Relaxed structures from a DFT study of the reaction Se-Se + HBr → Se-Br + H-Se of one molecule with one Se-Se bond in amorphous GeSe2

They can include metastable forms, forms that only their symmetry keeps from distorting, and reference structures, such as a clean host or a free molecule. Many lattices were held, and may come from another functional. Learned potentials proposed many of the starting structures, and made any amorphous part.

A cell of the film with the gas or its products, at a minimum along the reaction's path (1 Br, 34 Ge, 1 H and 68 Se atoms), relaxed in r2SCAN+rVV10:
104
Lattice="14.85 -0.4396 0.6758 -0.4417 14.331 0.0771 0.707 0.0677 14.2996" pbc="T T T"
Se 2.805 4.16 0.899
Se 13.301 6.072 0.922
Se 0.139 9.741 0.858
Se 6.595 3.295 0.98
Ge 4.285 2.241 1.388
Ge 12.817 8.338 1.418
Se 10.258 3.276 1.553
Se 8.505 9.691 2.12
Br 12.341 12.025 2.113
Ge 12.174 4.529 2.339
Se 3.488 13.313 2.415
Ge 13.116 1.147 2.548
Se 6.247 6.903 2.627
Ge 8.728 7.231 2.781
Ge 5.52 11.815 2.765
Se 14.088 3.273 2.891
Ge 6.186 4.595 2.934
Se 3.023 8.47 2.855
Ge 0.72 8.99 3.016
H 11.336 12.378 3.254
Se 10.858 0.989 3.387
Se 11.663 8.859 3.438
Se 14.7 -0.322 3.619
Se 1.472 1.711 3.601
Se 6.721 13.927 3.59
Se 3.952 4.189 3.742
Se 7.795 3.667 4.409
Se 11.136 5.109 4.407
Se 14.662 6.536 4.599
Se 0.466 10.77 4.575
Ge 12.378 7.067 4.79
Se 10.678 13.312 4.796
Se 3.21 8.032 5.156
Se 4.153 11.867 5.24
Ge 8.293 13.372 5.237
Se 8.086 7.56 5.453
Ge 2.438 10.211 5.77
Ge 0.934 2.13 5.908
Ge 4.259 3.655 6.03
Ge 7.578 5.275 6.106
Se 8.079 11.188 6.103
Se 5.103 1.612 6.691
Se 13.449 2.205 6.714
Se 1.636 0.028 6.792
Se 8.922 0.779 6.796
Se 2.011 4.058 6.797
Ge 5.866 11.312 6.885
Se 11.916 7.928 6.956
Se 5.457 5.431 7.137
Ge 9.664 7.308 7.275
Se 5.403 9.072 7.423
Se 9.339 4.985 7.673
Se 2.019 10.922 7.988
Se 0.381 7.343 8.105
Se 12.435 13.083 8.237
Se 5.389 13.074 8.373
Ge 7.809 -0.008 8.726
Ge 13.06 1.04 8.739
Ge 4.962 2.652 8.984
Ge 0.331 9.559 9.02
Ge 1.42 0.384 9.106
Se 9.026 8.678 9.121
Se 3.827 6.907 9.623
Se 11.08 1.875 9.721
Ge 5.58 8.518 9.736
Se 12.879 9.826 9.724
Se 7.106 1.85 9.956
Se 3.618 0.48 10.096
Se 0.363 6.095 10.093
Se 7.517 7.181 10.119
Se 14.733 1.636 10.349
Ge 13.063 12.121 10.28
Se 8.581 12.888 10.285
Se 0.431 12.785 10.414
Se 5.487 10.654 10.683
Ge 2.085 7.424 11.101
Ge 10.604 0.023 11.166
Se 11.725 7.022 11.153
Se 1.145 9.562 11.245
Se 2.213 3.534 11.655
Se 8.929 4.175 11.899
Se 5.734 4.589 11.856
Se 11.847 12.947 12.124
Ge 3.156 1.468 12.273
Se 9.293 9.81 12.409
Ge 10.898 5.237 12.475
Se 12.755 3.777 12.564
Ge 3.714 4.854 12.985
Ge 11.027 8.32 13.009
Ge 5.397 10.643 13.06
Se 5.353 1.095 13.24
Se 3.272 11.66 13.2
Se 9.889 0.877 13.286
Se 2.681 6.983 13.316
Ge 7.438 5.396 13.484
Se 1.976 0.289 13.955
Ge 11.823 2.13 13.97
Se 12.658 9.728 13.955
Se 5.977 8.613 14.132
Se 7.05 12.064 14.091
Ge 8.034 9.863 14.426
Se 13.714 0.818 14.483
Se 10.431 6.55 14.469
Ge 3.668 13.597 14.469

A cell of the film with the gas or its products, at a minimum along the reaction's path (1 Br, 34 Ge, 1 H and 68 Se atoms), relaxed in r2SCAN+rVV10:
104
Lattice="14.85 -0.4396 0.6758 -0.4417 14.331 0.0771 0.707 0.0677 14.2996" pbc="T T T"
Se 2.889 4.055 0.871
Se 6.676 3.229 0.961
Se 13.376 6.171 0.96
Se 0.142 9.886 1.006
Br 9.471 12.625 1.073
Ge 4.389 2.137 1.329
Ge 12.859 8.42 1.509
Se 10.291 3.362 1.56
Se 8.457 9.492 2.19
Ge 12.222 4.593 2.328
Se 3.45 13.218 2.415
H 9.953 12.537 2.477
Ge 13.082 1.19 2.594
Se 6.165 6.786 2.651
Se 14.133 3.29 2.807
Ge 8.628 7.05 2.815
Ge 5.542 11.813 2.819
Ge 6.181 4.477 2.936
Se 3.047 8.51 2.922
Ge 0.755 9.054 3.128
Se 10.857 1.047 3.478
Se 1.484 1.599 3.523
Se 11.624 8.892 3.483
Se 14.601 -0.337 3.677
Se 3.954 4.028 3.739
Se 6.631 13.943 3.726
Se 7.82 3.623 4.424
Se 11.212 5.125 4.422
Se 10.635 13.143 4.458
Se 14.681 6.583 4.642
Se 0.508 10.775 4.747
Ge 12.399 7.115 4.835
Se 3.242 8.012 5.209
Ge 8.351 13.346 5.212
Se 4.184 11.857 5.296
Se 8.09 7.512 5.491
Ge 0.981 2.067 5.846
Ge 2.509 10.19 5.883
Ge 4.291 3.584 6.038
Ge 7.573 5.231 6.119
Se 8.147 11.158 6.08
Se 13.507 2.17 6.636
Se 5.178 1.57 6.727
Se 9.139 0.726 6.773
Se 2.035 3.988 6.759
Se 1.261 14.313 6.838
Ge 5.951 11.311 6.891
Se 11.915 7.88 7.024
Se 5.435 5.408 7.108
Ge 9.663 7.24 7.317
Se 5.477 9.081 7.453
Se 9.315 4.918 7.702
Se 0.405 7.35 8.125
Se 2.116 10.874 8.115
Se 12.493 13.099 8.205
Se 5.518 13.086 8.376
Ge 7.939 0.013 8.687
Ge 13.134 1.055 8.688
Ge 5.057 2.641 9.001
Ge 1.495 0.381 9.073
Ge 0.357 9.554 9.08
Se 9.094 8.6 9.188
Se 3.85 6.953 9.638
Se 11.185 1.941 9.673
Se 12.921 9.87 9.711
Ge 5.624 8.544 9.771
Se 7.231 1.873 9.924
Se 3.688 0.448 10.081
Se 0.436 6.043 10.076
Se 7.527 7.167 10.187
Se 14.816 1.65 10.289
Ge 13.118 12.166 10.258
Se 8.681 12.927 10.278
Se 0.478 12.81 10.413
Se 5.574 10.681 10.714
Ge 10.679 0.101 11.123
Ge 2.109 7.402 11.134
Se 11.963 7.151 11.332
Se 1.071 9.495 11.338
Se 2.338 3.517 11.613
Se 9.078 4.365 11.855
Se 5.847 4.615 11.864
Se 11.911 13.02 12.098
Ge 3.227 1.432 12.257
Se 9.328 9.831 12.477
Ge 11.061 5.335 12.566
Se 12.873 3.793 12.659
Ge 3.812 4.829 12.983
Se 9.865 1.077 13.135
Ge 11.11 8.437 13.134
Ge 5.397 10.611 13.084
Se 5.419 0.987 13.209
Se 3.253 11.602 13.185
Se 2.729 6.934 13.339
Ge 7.539 5.412 13.513
Se 2.012 0.294 13.945
Ge 11.835 2.145 13.999
Se 5.981 8.56 14.114
Se 12.678 9.9 14.137
Se 7.029 12.012 14.154
Ge 8.027 9.81 14.475
Ge 3.67 13.529 14.459
Se 13.618 0.677 14.582
Se 10.526 6.626 14.554

A cell of the film with the gas or its products, at a minimum along the reaction's path (1 Br, 34 Ge, 1 H and 68 Se atoms), relaxed in r2SCAN+rVV10:
104
Lattice="14.85 -0.4396 0.6758 -0.4417 14.331 0.0771 0.707 0.0677 14.2996" pbc="T T T"
Se 2.761 4.167 0.881
Se 0.107 9.817 0.919
Se 6.594 3.272 0.984
Se 13.361 6.078 1.021
Ge 4.262 2.253 1.333
Se 10.278 3.324 1.495
Ge 12.827 8.346 1.466
Br 11.08 12.548 1.559
Se 8.441 9.655 2.195
Ge 13.174 1.101 2.264
Se 10.89 0.354 2.354
Ge 12.122 4.563 2.387
Se 3.705 13.422 2.423
Se 6.152 6.859 2.655
Ge 8.622 7.192 2.834
Ge 5.577 11.695 2.754
Ge 6.155 4.546 2.942
Se 2.985 8.504 2.881
Se 13.906 3.19 3.103
Ge 0.697 9.051 3.07
Se 11.627 8.922 3.433
Se 14.602 -0.406 3.507
Se 1.447 1.528 3.481
Se 7.111 13.618 3.494
Se 3.922 4.083 3.71
H 10.755 11.741 3.915
Se 7.782 3.668 4.426
Se 11.08 5.211 4.431
Se 0.454 10.857 4.593
Se 14.615 6.62 4.686
Ge 12.331 7.162 4.844
Se 3.209 8.127 5.192
Se 10.856 12.404 5.228
Se 4.179 11.916 5.255
Ge 8.548 13.021 5.278
Se 7.962 7.578 5.48
Ge 0.899 2.051 5.791
Ge 2.433 10.316 5.776
Ge 4.229 3.589 6.006
Ge 7.497 5.283 6.108
Se 8.005 10.984 6.315
Se 13.421 2.123 6.626
Se 1.679 0.013 6.748
Se 9.142 0.557 6.693
Se 5.149 1.586 6.687
Se 1.953 3.996 6.667
Se 5.332 5.452 7.048
Se 11.807 7.978 7.006
Ge 5.79 11.258 6.955
Ge 9.552 7.341 7.301
Se 5.196 9.046 7.545
Se 9.229 5.018 7.71
Se 2.005 11.068 7.978
Se 0.476 7.435 8.084
Se 12.527 13.089 8.251
Se 5.454 13.074 8.43
Ge 7.939 -0.072 8.638
Ge 13.118 1.049 8.714
Ge 5.099 2.647 8.962
Ge 0.397 9.637 9.019
Ge 1.487 0.428 9.064
Se 8.946 8.711 9.155
Se 11.136 1.882 9.682
Se 12.947 9.87 9.728
Se 7.292 1.861 9.805
Se 3.838 6.82 9.754
Ge 5.531 8.497 9.835
Se 3.683 0.507 10.072
Se 7.493 7.199 10.212
Se 14.813 1.704 10.275
Ge 13.141 12.156 10.302
Se 8.655 12.878 10.295
Se 0.504 12.864 10.438
Se 15.154 5.755 10.747
Se 5.457 10.654 10.749
Ge 10.675 0.038 11.136
Ge 2.053 7.45 11.127
Se 11.709 7.195 11.202
Se 1.241 9.64 11.234
Se 2.3 3.575 11.58
Se 8.951 4.251 11.948
Se 5.776 4.639 11.915
Se 11.914 12.982 12.124
Ge 3.23 1.509 12.241
Se 12.758 3.948 12.463
Ge 10.894 5.378 12.488
Se 9.293 9.915 12.487
Ge 3.718 4.905 12.988
Ge 11.03 8.447 13.088
Ge 5.383 10.655 13.121
Se 5.433 1.119 13.177
Se 10.019 0.924 13.258
Se 2.633 7.008 13.349
Se 3.272 11.685 13.318
Ge 7.453 5.42 13.557
Ge 11.94 2.243 13.881
Se 2.074 0.344 13.959
Se 12.698 9.83 14.056
Se 14.076 1.223 14.185
Se 5.968 8.608 14.159
Se 7.035 12.068 14.181
Se 10.482 6.643 14.528
Ge 8.012 9.862 14.48
Ge 3.776 13.657 14.495

A cell of the film with the gas or its products, at a minimum along the reaction's path (1 Br, 34 Ge, 1 H and 68 Se atoms), relaxed in r2SCAN+rVV10:
104
Lattice="14.85 -0.4396 0.6758 -0.4417 14.331 0.0771 0.707 0.0677 14.2996" pbc="T T T"
Se 12.531 0.261 0.719
Se 13.436 6.087 0.832
Se 2.951 4.059 0.916
Se 6.712 3.261 0.993
Se 0.263 9.854 0.96
Ge 4.445 2.151 1.436
Ge 12.998 8.344 1.416
Se 10.261 3.379 1.608
Se 8.558 9.668 2.116
Ge 12.273 4.53 2.248
Se 2.956 13.013 2.373
Se 14.232 3.245 2.569
Se 6.363 6.888 2.604
Ge 13.231 1.133 2.823
Ge 8.833 7.217 2.768
Ge 6.311 4.585 2.942
Se 3.171 8.57 2.946
Ge 5.206 11.976 2.954
Se 9.708 0.208 3.121
Ge 0.846 9.013 3.088
Se 11.748 8.784 3.376
Se 1.685 1.836 3.63
Se 6.229 -0.05 3.725
Se 14.95 -0.261 3.798
Se 4.086 4.222 3.791
Se 11.45 1.128 4.448
Se 7.934 3.689 4.422
Se 11.359 5.062 4.393
Se 14.819 6.483 4.485
Ge 12.556 7.046 4.759
Se 0.442 10.615 4.799
Br 11.742 11.91 4.88
Ge 7.809 13.897 4.949
H 11.506 13.371 4.967
Se 3.304 7.954 5.21
Se 3.955 11.904 5.35
Se 8.329 7.562 5.491
Se 7.969 11.572 5.52
Ge 2.462 10.071 5.928
Ge 1.151 2.221 5.953
Ge 4.434 3.75 6.087
Ge 7.762 5.295 6.129
Se 9.024 0.878 6.717
Ge 5.955 11.461 6.718
Se 1.792 0.087 6.811
Se 5.224 1.695 6.77
Se 13.674 2.348 6.81
Se 2.194 4.141 6.876
Se 12.145 7.898 6.938
Se 5.666 5.486 7.21
Ge 9.903 7.264 7.3
Se 5.795 9.193 7.306
Se 9.536 4.941 7.668
Se 0.357 7.263 8.217
Se 2.13 10.748 8.162
Se 12.607 13.165 8.238
Se 5.527 13.152 8.294
Ge 7.943 0.058 8.677
Ge 13.234 1.106 8.791
Ge 1.573 0.414 9.128
Ge 5.121 2.732 9.059
Ge 0.343 9.478 9.146
Se 9.302 8.596 9.182
Se 3.941 7.124 9.539
Ge 5.767 8.667 9.636
Se 11.228 1.959 9.706
Se 12.934 9.879 9.758
Se 7.255 1.855 10.005
Se 3.777 0.518 10.092
Se 7.623 7.214 10.055
Se 0.615 5.978 10.165
Se 8.77 12.941 10.178
Ge 13.199 12.18 10.283
Se 14.9 1.669 10.413
Se 0.57 12.798 10.405
Se 5.795 10.773 10.632
Ge 10.716 0.099 11.142
Ge 2.256 7.431 11.143
Se 12.069 7.017 11.35
Se 1.048 9.431 11.404
Se 2.406 3.566 11.654
Se 9.169 4.266 11.901
Se 5.919 4.601 11.873
Se 11.961 13.03 12.112
Ge 3.252 1.458 12.268
Se 9.428 9.803 12.423
Ge 11.162 5.215 12.619
Se 12.934 3.597 12.789
Ge 3.913 4.834 13.026
Ge 5.504 10.674 12.994
Se 3.339 11.635 12.975
Ge 11.183 8.369 13.095
Se 9.88 0.895 13.243
Se 5.386 0.976 13.341
Se 2.898 6.976 13.347
Ge 7.629 5.397 13.508
Se 1.907 0.261 13.788
Se 6.055 8.625 14.058
Se 12.755 9.843 14.085
Se 7.104 12.076 14.08
Ge 11.783 2.039 14.168
Ge 8.098 9.88 14.416
Ge 3.527 13.492 14.407
Se 10.593 6.584 14.548

A cell of the film with the gas or its products, at a minimum along the reaction's path (1 Br, 34 Ge, 1 H and 68 Se atoms), relaxed in r2SCAN+rVV10:
104
Lattice="14.85 -0.4396 0.6758 -0.4417 14.331 0.0771 0.707 0.0677 14.2996" pbc="T T T"
Se 13.447 5.916 0.94
Se 6.618 3.396 1.033
Se 2.851 4.142 0.967
Se 0.244 9.685 1.018
Ge 4.371 2.268 1.505
Ge 12.975 8.182 1.494
Se 10.189 3.264 1.615
Se 8.557 9.738 2.142
Ge 12.254 4.313 2.286
Se 2.831 13.067 2.414
Se 14.171 2.911 2.523
Ge 13.038 0.846 2.621
Se 6.346 7.023 2.624
Ge 8.806 7.283 2.772
Ge 6.25 4.727 2.985
Se 3.147 8.493 3.032
Ge 5.102 12.036 2.963
Se 9.712 -0.096 3.075
Se 14.168 13.392 3.133
Ge 0.815 8.874 3.158
Se 11.706 8.583 3.461
Br 12.584 11.715 3.475
Se 6.129 -0.001 3.721
H 1.167 0.641 3.933
Se 2.002 1.877 3.926
Se 4.041 4.48 3.874
Se 11.468 0.812 4.392
Se 7.859 3.752 4.426
Se 11.372 4.844 4.452
Se 14.819 6.334 4.568
Ge 12.541 6.845 4.843
Se 0.376 10.505 4.834
Ge 7.722 13.902 4.899
Se 3.294 7.93 5.308
Se 3.871 11.9 5.361
Se 8.37 7.563 5.55
Se 7.848 11.591 5.505
Ge 2.414 10.05 5.963
Ge 1.23 2.302 6.118
Ge 4.404 3.888 6.138
Ge 7.75 5.313 6.178
Se 8.947 0.924 6.629
Se 5.172 1.798 6.745
Ge 5.865 11.484 6.746
Se 13.72 2.322 6.777
Se 1.817 0.14 6.939
Se 2.203 4.243 7.049
Se 12.172 7.73 7.016
Se 5.697 5.526 7.333
Se 5.829 9.214 7.34
Ge 9.9 7.214 7.382
Se 9.502 4.896 7.722
Se 2.074 10.789 8.177
Se 12.614 13.169 8.177
Se 0.344 7.273 8.27
Se 5.426 13.222 8.26
Ge 7.876 0.092 8.595
Ge 13.217 1.112 8.755
Ge 5.098 2.777 9.062
Ge 1.518 0.424 9.239
Ge 0.312 9.498 9.171
Se 9.301 8.573 9.251
Se 11.175 1.944 9.605
Se 3.889 7.168 9.563
Ge 5.718 8.704 9.668
Se 12.894 9.865 9.752
Se 7.239 1.875 9.966
Se 8.705 12.929 10.034
Se 7.573 7.248 10.116
Se 3.728 0.559 10.171
Se 0.573 6.021 10.243
Ge 13.14 12.174 10.233
Se 14.81 1.672 10.457
Se 0.471 12.795 10.469
Se 5.673 10.818 10.648
Ge 10.615 0.092 11.031
Ge 2.224 7.483 11.188
Se 12.039 7.029 11.407
Se 1.02 9.487 11.427
Se 2.362 3.647 11.663
Se 9.072 4.338 11.906
Se 5.851 4.633 11.925
Se 11.821 12.988 12.018
Ge 3.196 1.544 12.313
Se 9.421 9.792 12.483
Ge 11.093 5.218 12.624
Se 12.813 3.566 12.745
Ge 5.46 10.746 13.023
Se 3.292 11.714 13.014
Se 9.691 0.932 13.072
Ge 3.846 4.897 13.076
Ge 11.153 8.339 13.183
Se 5.308 1.068 13.444
Se 2.874 7.056 13.391
Ge 7.562 5.5 13.514
Se 1.804 0.335 13.8
Ge 11.604 2.002 14.063
Se 6.012 8.706 14.108
Se 7.095 12.137 14.067
Se 12.751 9.747 14.208
Ge 8.071 9.944 14.452
Ge 3.424 13.571 14.451
Se 10.583 6.527 14.615
Se 13.001 0.219 14.783

A cell of the film after the reaction (1 Br, 34 Ge, 1 H and 68 Se atoms), relaxed in r2SCAN+rVV10:
104
Lattice="14.85 -0.4396 0.6758 -0.4417 14.331 0.0771 0.707 0.0677 14.2996" pbc="T T T"
Se 12.293 0.123 0.652
Se 2.874 4.154 0.946
Se 13.389 5.981 0.914
Se 6.631 3.331 1.01
Se 0.283 9.654 0.964
Ge 4.363 2.256 1.486
Ge 12.966 8.243 1.5
Se 10.179 3.309 1.616
Se 8.556 9.725 2.145
Ge 12.211 4.398 2.286
Se 14.128 3.012 2.442
Se 2.856 13.009 2.43
Se 6.39 6.96 2.623
Ge 13.068 0.924 2.761
Ge 8.851 7.277 2.79
Ge 6.302 4.661 2.972
Se 3.162 8.462 3.009
Br 12.69 11.932 3.018
Ge 5.148 12.02 2.977
Se 9.667 0.033 3.125
Ge 0.831 8.858 3.112
Se 11.78 8.686 3.506
Se 14.263 13.701 3.64
Se 6.122 -0.009 3.748
Se 1.581 1.918 3.704
Se 4.082 4.33 3.807
H 2.633 0.924 4.026
Se 7.891 3.688 4.436
Se 11.405 0.951 4.455
Se 11.349 4.906 4.455
Se 14.814 6.338 4.556
Ge 12.545 6.89 4.835
Se 0.387 10.508 4.769
Ge 7.712 13.923 4.95
Se 3.298 7.917 5.291
Se 3.881 11.88 5.364
Se 8.338 7.528 5.548
Se 7.856 11.6 5.518
Ge 2.401 10.033 5.933
Ge 1.092 2.261 6.056
Ge 4.382 3.804 6.098
Ge 7.732 5.27 6.165
Se 8.917 0.913 6.709
Se 1.71 0.104 6.842
Se 5.13 1.728 6.771
Se 13.612 2.365 6.79
Ge 5.871 11.468 6.755
Se 2.145 4.194 6.925
Se 12.146 7.727 7.026
Se 5.645 5.481 7.269
Se 5.821 9.2 7.347
Ge 9.876 7.19 7.377
Se 9.469 4.872 7.729
Se 2.046 10.781 8.142
Se 0.327 7.272 8.238
Se 12.528 13.167 8.179
Se 5.414 13.178 8.298
Ge 7.84 0.076 8.663
Ge 13.145 1.105 8.757
Ge 5.044 2.761 9.072
Ge 1.498 0.432 9.166
Ge 0.289 9.493 9.151
Se 9.286 8.538 9.254
Se 3.882 7.155 9.547
Se 11.14 1.955 9.664
Ge 5.711 8.69 9.676
Se 12.867 9.868 9.756
Se 7.172 1.866 10.012
Se 3.693 0.544 10.132
Se 7.552 7.215 10.111
Se 8.67 12.938 10.134
Se 0.562 6.007 10.2
Ge 13.108 12.179 10.229
Se 14.802 1.682 10.393
Se 0.468 12.804 10.396
Se 5.675 10.796 10.673
Ge 10.61 0.097 11.101
Ge 2.206 7.468 11.159
Se 12.051 7.017 11.419
Se 1.001 9.471 11.406
Se 2.321 3.595 11.681
Se 9.094 4.306 11.893
Se 5.843 4.594 11.892
Se 11.861 13.022 12.052
Ge 3.152 1.487 12.311
Se 9.405 9.784 12.474
Ge 11.103 5.203 12.634
Se 12.848 3.567 12.78
Ge 3.839 4.866 13.04
Ge 5.448 10.725 13.048
Se 3.277 11.686 13.041
Se 9.754 0.922 13.173
Ge 11.149 8.342 13.178
Se 5.279 1.028 13.403
Se 2.852 7.017 13.359
Ge 7.559 5.449 13.495
Se 1.795 0.307 13.842
Ge 11.682 2.001 14.139
Se 6.009 8.682 14.121
Se 7.08 12.12 14.093
Se 12.717 9.786 14.207
Ge 8.069 9.924 14.456
Ge 3.417 13.553 14.473
Se 10.543 6.532 14.595

A cell of the film with the gas or its products, at a minimum along the reaction's path (1 Br, 34 Ge, 1 H and 68 Se atoms), relaxed in r2SCAN+rVV10:
104
Lattice="14.7423 -0.069 0.022 -0.0664 14.4732 -0.4924 0.0221 -0.4959 14.7514" pbc="T T T"
Se 14.551 9.953 -0.319
Se 4.872 13.572 -0.134
Se 2.786 5.699 0.031
Se 5.622 2.906 0.084
Se 6.308 6.383 0.606
Se 3.618 9.727 0.647
Se 10.581 1.768 0.703
Ge 6.86 12.649 0.743
Se 2.327 1.806 0.974
Se 10.151 5.819 1.167
Ge 1.441 10.413 1.349
Ge 4.605 1.207 1.422
Ge 4.274 6.182 1.829
Ge 10.253 3.654 2.13
Se 6.303 10.798 2.142
Se 1.887 12.643 2.099
Ge 7.972 5.721 2.168
Se 8.311 13.828 2.209
Ge 3.397 8.355 2.584
Se 13.004 11.535 2.597
Se 8.043 3.518 3.029
Se 1.067 8.716 2.973
Br 0.89 4.968 3.109
Se 9.877 10.317 3.203
Ge 14.625 13.085 3.295
Se 13.925 0.816 3.386
Ge 8.03 11.772 3.406
Se 12.115 3.614 3.588
Se 5.169 1.303 3.673
Se 4.721 4.805 3.694
Se 7.912 7.467 3.723
H 1.222 3.922 4.109
Se 11.796 7.584 4.344
Ge 11.397 11.712 4.327
Ge 2.953 0.528 4.434
Se 4.675 8.883 4.532
Se 10.688 13.981 4.647
Ge 11.775 5.359 5.156
Ge 4.774 6.609 5.262
Se 0.195 13.309 5.619
Ge 14.629 1.095 5.669
Se 1.83 2.484 5.713
Se 7.392 11.92 5.67
Se 3.821 13.759 5.843
Ge 8.392 6.691 5.89
Ge 8.834 13.719 6.157
Se 7.606 1.25 6.299
Se 13.835 5.388 6.334
Se 9.827 4.859 6.419
Ge 11.238 8.669 6.406
Se 12.12 10.878 6.438
Se 2.809 6.166 6.475
Se 6.364 6.034 6.929
Se 8.934 8.772 6.851
Se 12.939 1.678 7.247
Ge 5.527 0.546 7.415
Ge 13.651 3.794 8.03
Se 9.81 13.416 8.322
Se 4.474 2.543 8.377
Ge 3.229 7.425 8.429
Se 12.34 8.041 8.43
Se 1.066 8.338 8.502
Se 4.984 9.056 8.51
Se 6.053 13.491 8.591
Se 1.193 3.775 8.726
Se 2.551 11.987 9.113
Se 8.335 2.435 9.245
Se 8.92 6.185 9.663
Ge 11.294 6.298 9.665
Ge 8.092 0.134 9.806
Se 12.105 4.082 9.787
Se 3.797 5.982 10.238
Ge 3.974 10.418 10.19
Se 8.858 9.946 10.518
Se 0.19 0.048 10.731
Ge 4.373 2.314 10.74
Ge 1.659 5.087 10.672
Ge 0.888 8.636 10.831
Ge 2.148 13.485 10.921
Se 13.993 10.292 10.966
Se 5.552 11.761 11.348
Ge 9.35 7.797 11.377
Ge 7.958 2.617 11.562
Se 11.628 0.952 11.768
Se 5.897 3.804 11.812
Se 0.166 6.544 11.821
Se 11.601 7.253 11.842
Se 2.916 9.172 11.914
Se 4.208 0.287 11.977
Se 2.313 3.021 11.954
Se 7.979 0.318 12.182
Ge 7.213 10.335 12.184
Ge 13.685 0.324 12.771
Se 9.345 4.003 12.87
Se 6.231 8.302 12.865
Ge 14.674 11.328 12.983
Se 1.999 12.559 13.088
Ge 11.059 2.498 13.473
Se 8.338 7.455 13.465
Se 13.04 12.905 13.63
Se 13.013 3.85 13.699
Se 8.429 11.563 13.78
Se 14.316 2.032 14.386
Ge 3.386 2.962 14.355

A cell of the film with the gas or its products, at a minimum along the reaction's path (1 Br, 34 Ge, 1 H and 68 Se atoms), relaxed in r2SCAN+rVV10:
104
Lattice="14.7423 -0.069 0.022 -0.0664 14.4732 -0.4924 0.0221 -0.4959 14.7514" pbc="T T T"
Se 14.508 9.924 -0.256
Ge 3.394 3.411 -0.109
Se 4.88 13.576 -0.001
Br 12.966 6.703 0.065
Se 5.67 2.923 0.321
Se 2.545 5.55 0.432
Se 10.556 1.92 0.651
Se 6.187 6.431 0.762
Se 3.605 9.717 0.778
Ge 6.834 12.587 0.871
Se 2.412 1.732 1.28
Se 9.969 5.957 1.254
Ge 1.41 10.431 1.407
Ge 4.702 1.176 1.651
Ge 4.182 6.201 2.016
Ge 10.261 3.779 2.14
Se 1.879 12.653 2.164
Ge 7.862 5.714 2.3
Se 8.311 13.816 2.27
Se 6.237 10.827 2.364
Se 12.986 11.63 2.612
Ge 3.334 8.388 2.746
Se 8.092 3.505 3.14
Se 1.004 8.776 3.078
Se 9.87 10.364 3.284
Ge 14.628 13.135 3.364
Se 13.957 0.872 3.477
Se 12.228 3.793 3.477
Ge 8.02 11.808 3.544
Se 4.673 4.796 3.835
Se 7.824 7.5 3.823
Se 5.277 1.245 3.892
Se 11.827 7.683 4.306
Ge 11.401 11.791 4.358
Ge 3.03 0.521 4.627
Se 4.571 8.878 4.73
Se 10.688 14.052 4.723
Ge 11.895 5.463 5.121
Ge 4.859 6.595 5.399
Ge 14.711 1.149 5.746
Se 0.213 13.342 5.686
Se 1.92 2.497 5.793
Se 7.44 11.971 5.821
Ge 8.488 6.753 5.949
Se 3.869 13.749 6.058
Se 14.008 5.437 6.22
Ge 8.898 13.76 6.297
Se 9.964 4.921 6.391
Ge 11.313 8.761 6.381
Se 12.183 10.967 6.445
Se 7.642 1.279 6.492
Se 3.008 5.987 6.703
Se 9.027 8.845 6.889
Se 6.499 6.064 7.032
Se 13.003 1.795 7.273
Ge 5.585 0.532 7.622
Ge 13.792 3.906 7.995
Se 12.495 8.07 8.321
Se 9.908 13.444 8.448
Se 4.555 2.531 8.607
Ge 3.377 7.356 8.588
Se 1.205 8.235 8.575
Se 5.078 9.041 8.663
Se 1.292 3.729 8.796
Se 6.154 13.494 8.802
Se 2.579 11.953 9.219
Se 8.424 2.452 9.4
Se 8.994 6.178 9.519
Ge 11.358 6.426 9.597
Se 12.272 4.255 9.767
Ge 8.202 0.156 9.978
Ge 4.005 10.404 10.311
Se 3.894 5.974 10.446
Se 0.237 0.058 10.617
Se 8.684 9.925 10.556
Ge 1.735 5.065 10.75
Ge 0.968 8.534 10.893
Se 14.05 10.145 10.916
Ge 4.499 2.273 10.965
Ge 2.118 13.465 10.992
Ge 9.256 7.755 11.294
Se 5.508 11.755 11.55
Se 11.732 1.286 11.658
Ge 8.165 2.653 11.735
Se 11.524 7.37 11.78
Se 0.231 6.487 11.915
Se 6.052 3.76 12.042
Se 2.915 9.215 12.047
Se 2.444 3.077 12.123
Se 4.181 0.231 12.168
Ge 7.12 10.241 12.309
Se 8.132 0.346 12.359
Ge 13.505 0.009 12.502
Se 9.708 4.166 12.743
Se 6.098 8.179 12.823
Ge 14.541 11.219 12.944
Se 12.556 12.546 13.032
Se 1.72 12.67 13.198
Se 8.178 7.207 13.318
H 0.72 1.831 13.502
Ge 11.389 2.701 13.554
Se 8.385 11.373 13.94
Se 13.417 3.819 14.316
Se 14.357 1.256 14.376
